Simulation summary

Ca3MgMo4O16 (C2) was studied in DFT (r2SCAN), where its mixing energy relative to MgMoO₄ and CaMoO₄ in the P2/c structure equals 39.98 meV per atom.